Computed values

r²SCAN + a Boltzmann size-effect model run on YNi2Si2 (space group I4/mmm), (110) surface orientation, in-plane transport direction orthogonal to [1-11], no grain boundaries, purely diffuse surface scattering (remark: not checked against measurements; its bulk resistivity comes from a calculation that missed its lab check) finished: thin-film resistivity at 295 K (5 nm thick) = 27.5 μΩ cm, thin-film resistivity at 295 K (10 nm thick) = 23.1 μΩ cm, thin-film resistivity at 295 K (20 nm thick) = 20.7 μΩ cm
harmonic transition-state theory on rev-vdW-DF2 run on the reaction CO* → C* + O* on N/Ti-terminated TiN(100) (remark: this method missed its lab check on barriers) finished: log10 of the forward rate constant in s⁻¹ (200 °C) = -5.4, log10 of the forward rate constant in s⁻¹ (300 °C) = -2.5, log10 of the forward rate constant in s⁻¹ (400 °C) = -0.4, log10 of the backward rate constant in s⁻¹ (300 °C, per site at unit coverages) = 4.1, log10 of the reaction probability per collision from the gas (300 °C) = -10.8
r2SCAN run on amorphous InGaZnO4 (cooled at 3 K/ps), In atom (with a share of the trapped electrons; neighbours O at 2.20, 2.22 and 2.24 Å; nearest metal Zn at 2.96 Å; 3.88 Å from the defect) at interstitial H (charge -1; as a hydroxyl; nearest metals Zn at 2.3 Å, Ga at 2.3 Å, In at 2.5 Å, Ga at 2.8 Å and In at 2.8 Å) (remark: not checked against measurements; a learned potential made the glass; it may ionize in a larger cell; metals trap two of the electrons, and in HSE06 such forms are almost never as stable as charge +1; without the cell's charged background, about 0.2 eV higher per unit of positive charge; with the core hole its sign may differ) finished: initial-state In 1s binding-energy shift (relative to its element's mean in the defect-free film) = 0.19 eV, initial-state In 1s binding-energy shift (relative to the same atom without the defect) = -0.27 eV
PBEsol on rescaled r²SCAN geometries (VASP) run on GaAs (space group F-43m), Sb on Ga's site at the coherent twin boundary on (111), a rotation twin, charge 0 (remark: not checked against measurements) finished: segregation energy (on the site nearest the fault plane, negative if bound) = -0.077 eV, segregation energy (on the lowest site near the fault, negative if bound) = -0.182 eV
HSE06 run on 4H-SiC, tantalum substituting for silicon (TaSi), Si_k site, net magnetic moment 1 μB when the charge is 0 and 2 μB when it is -1 (remark: such values missed their lab check) finished: emission width at 0 K (hole capture at charge -1) = 0.31 eV
PBEsol run on m-HfO2 (space group P21/c) with substitutional Nb at 6.25% of cation sites and N at 3.12% of anion sites, zero external stress, random alloy modelled by one Hf30Nb2O62N2 SQS (remark: not checked against measurements) finished: shortest edge of the pseudocubic cell = 5.088 Å, middle edge of the pseudocubic cell = 5.166 Å, longest edge of the pseudocubic cell = 5.273 Å
r²SCAN-D4//ωB97X-D3(BJ) run on appearance of H⁺ from gaseous LaHCl2 under electron impact (co-products: LaCl2 + 2 e⁻) (remark: not checked against measurements) finished: thermochemical threshold energy at 0 K = 16.40 eV
PBEsol run on CoSi2 (space group Fm-3m), phosphorus substituting for silicon (PSi) (remark: not checked against measurements) finished: formation energy relative to that of P's most stable site (extreme Co-rich limit, where a native defect costs no energy) = 0.00 eV, formation energy relative to that of P's most stable site (extreme Si-rich limit, where a native defect costs no energy) = 0.40 eV, formation energy relative to that of P's most stable site (chemical potentials midway between their two extremes) = 0.00 eV
r²SCAN-D4//ωB97X-D3(BJ) run on gas-phase dissociation SnCl2(OMe) → SnCl(OMe) + Cl (remark: not checked against measurements) finished: bond dissociation energy at 0 K = 1.99 eV
r²SCAN+rVV10 run on ZrO2 in the monoclinic P21/c phase, on a (101) polar-phase template at +2% epitaxial strain, each phase in its own minimum-energy orientation finished: monoclinic angle = 94.6 degrees, volume per cation site = 33.19 Å³, mean in-plane stress (positive if tensile) = -9.9 GPa
optB88-vdW//rev-vdW-DF2 run on the reaction CH3CH2CH2C* → CH3CH2CHC* + H* on Al/Rh-terminated RhAl(110) (remark: the same calculation in rev-vdW-DF2 missed its lab check) finished: activation barrier from the adsorbed reactant = 0.49 eV
r²SCAN-D4/SMD//B3LYP-D4 run on aq. reaction producing H2O + Si(OH)(GeH3)2(OSiH3) from H2O2 + Si(OH)(GeH3)2(SiH3), 1 mol dm⁻³ in pure water, undissociated forms, no explicit solvent (remark: checked against only a few measurements) finished: Gibbs energy of reaction at 25 °C = -505.4 kJ/mol
harmonic transition-state theory on rev-vdW-DF2 run on decomposition of surface-bound Rh(CH2CHCH2)3 to surface-bound Rh(CH2CHCH2)2(CH2CHCH) and H on Rh(111) with 3.8 coadsorbed NH per nm², simulation cell of 1.57 nm² in the surface plane (remark: this method missed its lab check on clean surfaces' barriers; any barrier to entering the layer is left out; may be too fast, as any rise to the separated fragments isn't counted) finished: log10 of the reaction probability per collision from the gas (300 °C, if the layer doesn't block it) = -1.2
LC-ωPBE-D3(BJ)/SMD//B3LYP-D4 run on GeHF2-SiH3 + CH3C(O)OOH reaction in water (Ge-Si bond oxidation, cluster model of SiGe), stepwise oxidation mechanism, 3 additional explicit waters, etchant concentration 1 mol/L (remark: this method missed its lab check; ωB97M-V's barriers for Ge and SiGe are far above those from measured etch rates) finished: Gibbs energy barrier at 25 °C (largest rise from the reactants or any minimum reached first) = 91.8 kJ/mol, log10 of the Eyring rate per bond in s⁻¹ (25 °C, 1 mol/L of etchant) = -3.3
B2GP-PLYP-D3(BJ)//ωB97X-D3(BJ) run on gas-phase reaction e + PtO → O⁺ + Pt + 2e (remark: not checked against measurements; includes a large, rough spin-orbit shift; a ground state's spin is unsure) finished: thermochemical threshold energy at 0 K = 17.72 eV
transition-state theory on optB88-vdW//r²SCAN+rVV10 run on W (110), bare, reaction [C5H7O2]* + Ru(EtCp)2 → EtCp* + [C5H7O2]Ru(EtCp)* (Ru(EtCp)2 = bis(ethylcyclopentadienyl)ruthenium) at a full inhibitor layer of acetylacetone (enol) (bound by Hacac → C5H7O2* + ½ H2; 2.7 per nm²), 1.48 nm² surface unit cell, gas-phase pressure of 10 Pa (remark: not checked against measurements; from a constrained structure, not a true saddle; with estimated vibrations) finished: log10 of the rate constant of the reaction from the adsorbed state in s⁻¹ (250 °C) = -36.4
r2SCAN run on wurtzite Zn0.67Mg0.33O doped with Ge (2.08% of cation sites), charge-compensated by cation vacancies (2.08% of cation sites), fully relaxed, single Zn30Mg16GeO48 SQS, single domain (remark: not checked against measurements) finished: elastic constant C11 = 195 GPa, elastic constant C12 = 113 GPa, elastic constant C13 = 96 GPa, elastic constant C33 = 172 GPa, elastic constant C44 = 42 GPa
HSE06 on r²SCAN geometries run on amorphous Ga-Zn oxide (Ga:Zn = 2:1), Ga atom (bonded to 4 O; 3.81 Å from the defect) at an O vacancy (charge +2; the missing O was bonded to 3 Ga; nearest metals Ga at 2.0 Å, Ga at 2.2 Å, Ga at 2.4 Å, Zn at 3.1 Å and Ga at 3.1 Å) (remark: such values missed their lab check; a learned potential made the glass) finished: quadrupole coupling C_Q of ⁷¹Ga = -11.2 MHz
transition-state theory on ωB97M-V//r²SCAN+rVV10 with a CCSD(T) cluster correction run on mono-H-terminated Si(100)-(2×1) (one H bonded to each dimer atom), etch step (*Si)2(*SiH)SiF + HF(g) + HF(g) → (*Si)2SiF2 + *SiH2 + HF(g) (HF breaking the Si-Si dimer bond, with a second HF as the proton's relay), lateral cell area of 1.18 nm² (remark: r2SCAN+rVV10 missed its lab check on barriers) finished: log10 of the rate constant of crossing the barrier in s⁻¹ (from the adsorbed state, 25 °C) = -16.6, log10 of the rate constant of crossing the barrier in s⁻¹ (from the adsorbed state, 250 °C) = -4.5, log10 of the rate constant of crossing the barrier in s⁻¹ (from the adsorbed state, 600 °C) = 1.9
ωB97M-V//ωB97X-D3(BJ) run on gas-phase dissociation InH2Et⁻ → InHEt + H⁻ (remark: not checked against measurements) finished: dissociation energy at 0 K = 2.70 eV
r2SCAN run on RuSi (space group Pm-3m), free-standing 0.43 nm diameter [111] nanowire, 6 atoms per repeat, as Ru3Si3 (remark: magnetic here, unlike the bulk, perhaps spuriously) finished: mean change in bond length on relaxing from the ideal cut = -4.5 %, largest distance between nuclei across the wire = 2.2 Å
RPBE//rev-vdW-DF2 run on the reaction SiF3CH3* → SiF2CH3* + F* on Si-terminated TaSi2(10-12) (remark: not checked against measurements) finished: reaction energy (each species adsorbed separately) = 0.21 eV
HSE06 on r²SCAN+rVV10 geometries run on freestanding HfO2 membrane with (010) faces and 4 cation layers, derived from the polar oIII polymorph (Pca2_1), top and bottom surfaces each losing 2 O per 26 Å² cell and gaining 2 F per O lost, polar direction c (remark: not checked against measurements) finished: energy of the crystal that it was cut from relative to the bulk monoclinic (P21/c) phase = 72.4 meV per cation
transition-state theory on RPBE with r²SCAN+rVV10's prefactor run on Cu adatom on pseudomorphic 2 ML Al/Ru(0001) (remark: not checked against measurements; the adatom is metastable, as it's lower once it enters or rearranges the surface; the added element's arrangement is assumed; only a scale, as the barrier is under 3 kT) finished: rate per path of hopping in the easiest direction (25 °C) = 1.1e+12 s⁻¹, rate per path of hopping in the easiest direction (100 °C) = 1.4e+12 s⁻¹, rate per path of hopping in the easiest direction (250 °C) = 1.6e+12 s⁻¹, rate per path of hopping in the easiest direction (400 °C) = 1.8e+12 s⁻¹